At the r²SCAN+rVV10 level, the reaction Zr-O + H2O → Zr-OH + H-O of one molecule with one Zr-O bond in amorphous phase of ZrSiO4 (at one 1.99 Å bond picked as typical, with the attacked Zr bonded to 8 O, and the leaving O to 1 Si and 1 Zr at an angle of 160° to the bond, with the molecule beside it, before it reacts) (remark: a learned potential made the glass; other bonds change too) shows a Bader charge on Zr at the site of attack of 2.70 e, a Bader charge q(O) of the leaving atom of -1.49 e, a Bader charge of the oxygen from the molecule of -1.36 e and a Bader charge of the transferred hydrogen of 0.68 e.
According to r²SCAN+rVV10, the reaction Zr-O + H2 → Zr-H + H-O of one molecule with one Zr-O bond in amorphous phase of ZrO2 (at one 2.16 Å bond picked for a low product, with the attacked Zr bonded to 6 O, and the leaving O to 3 Zr at angles of 101° and 102° to the bond, before the molecule comes) (remark: a learned potential made the glass) has a Bader charge on Zr at the site of attack of 2.65 e and a Bader charge q(O) of the leaving atom of -1.35 e.